Eu5Sn3H [I4/mcm] was studied in DFT-r2SCAN, where its volume per atom equals 30 Å³/atom.